* NbO(AsO4) (P4/n), at 300 K: DFT (r2SCAN) frequency below which phonons contribute 50% of κL in 100 nm grains 97 cm^-1, frequency below which phonons contribute 90% of κL in 100 nm grains 284 cm^-1
* orthorhombic NdCoO3 (Pnma), at 300 K: r2SCAN+U frequency below which phonons contribute 50% of κL in 100 nm grains 79 cm^-1, frequency below which phonons contribute 90% of κL in 100 nm grains 317 cm^-1
* Ba2Sr2BiSbO (I4mm), temperature: 300 K: r2SCAN+rVV10 frequency below which phonons contribute 50% of κL in 100 nm grains 55 cm^-1, frequency below which phonons contribute 90% of κL in 100 nm grains 164 cm^-1
* Pd2SnO6 (C2/m), temperature: 300 K: r2SCAN+rVV10 frequency below which phonons contribute 50% of κL in 100 nm grains 151 cm^-1, frequency below which phonons contribute 90% of κL in 100 nm grains 256 cm^-1
* InS (indium(II) sulfide) (P63/mmc), temperature: 300 K: r2SCAN+rVV10 frequency below which phonons contribute 50% of κL in 100 nm grains 61 cm^-1, frequency below which phonons contribute 90% of κL in 100 nm grains 99 cm^-1
* Li4Ba3As4 (Immm), temperature: 300 K: DFT (r2SCAN) frequency below which phonons contribute 50% of κL in 100 nm grains 49 cm^-1, frequency below which phonons contribute 90% of κL in 100 nm grains 108 cm^-1
* defect chalcopyrite CdGa2S4 (I-4), at 300 K: DFT (r2SCAN) frequency below which phonons contribute 50% of κL in 100 nm grains 49 cm^-1, frequency below which phonons contribute 90% of κL in 100 nm grains 95 cm^-1
* Sr2Al2GeO7 (P21), temperature: 300 K: DFT (r2SCAN) frequency below which phonons contribute 50% of κL in 100 nm grains 63 cm^-1, frequency below which phonons contribute 90% of κL in 100 nm grains 311 cm^-1
* matlockite-type calcium hydride chloride, temperature: 600 K: DFT (r2SCAN) frequency below which phonons contribute 50% of κL in 100 nm grains 124 cm^-1, frequency below which phonons contribute 90% of κL in 100 nm grains 197 cm^-1
* In2Se5 (I4/m), at 300 K: r2SCAN+rVV10 frequency below which phonons contribute 50% of κL in 100 nm grains 40 cm^-1, frequency below which phonons contribute 90% of κL in 100 nm grains 110 cm^-1
* CoTi2O2(PO4)2 (P21/c), temperature: 300 K: r2SCAN+U frequency below which phonons contribute 50% of κL in 100 nm grains 87 cm^-1, frequency below which phonons contribute 90% of κL in 100 nm grains 314 cm^-1
* GaNbO4 (gallium orthoniobate) (Pnc2), temperature: 600 K: DFT (r2SCAN) frequency below which phonons contribute 50% of κL in 100 nm grains 95 cm^-1, frequency below which phonons contribute 90% of κL in 100 nm grains 432 cm^-1
* Be(OH)2 (P212121), at 300 K: DFT (r2SCAN) frequency below which phonons contribute 50% of κL in 100 nm grains 128 cm^-1, frequency below which phonons contribute 90% of κL in 100 nm grains 322 cm^-1
* Sm2ZrS5 (Pnma), at 600 K: DFT (r2SCAN) frequency below which phonons contribute 50% of κL in 100 nm grains 52 cm^-1, frequency below which phonons contribute 90% of κL in 100 nm grains 144 cm^-1
* Ba3HfZr2O9 (P-3m1), temperature: 600 K: DFT (r2SCAN) frequency below which phonons contribute 50% of κL in 100 nm grains 121 cm^-1, frequency below which phonons contribute 90% of κL in 100 nm grains 312 cm^-1
* 4H-stannic sulfide (P63mc), temperature: 600 K: r2SCAN+rVV10 frequency below which phonons contribute 50% of κL in 100 nm grains 67 cm^-1, frequency below which phonons contribute 90% of κL in 100 nm grains 150 cm^-1